First-principles data

HSE06 at r2SCAN's lattice run on monoclinic gallium oxide, Be_Ga-Cl_O complex, charge 0, at a 4-fold site of Ga and a 3-fold site of O, Cs symmetry finished: interatomic distance d_Be–O from the defect Be, averaged over 3 adjacent O atoms = 1.606 Å